Calculated properties

1. In₂Al₂N₃P (Pm), -2.4% biaxial strain in the (001) plane, indexed on the ordered cell: DFT-PBEsol lattice constant a 5.666 Å, lattice constant b 3.344 Å, lattice constant c 6.144 Å
2. Ga3AlP2Sb2 (Pm): DFT (r2SCAN) lattice constant a 6.709 Å, lattice constant b 4.082 Å, lattice constant c 7.095 Å